Computed values

Crystal; Symmetry; Case; Functional; Atomic volume [A^3/atom]
PdIn₂; No. 71; -; PET-OMat-S (machine-learned potential); 20.4
GeTi₃O₈; No. 143; -; MACE-MPA-0 (machine-learned potential); 21.9
GeSi11; Cm; -; PBE; 20.7
CsCl-type RuSi; -; biaxially strained by +2% in the (001) plane; RPBE; 13.2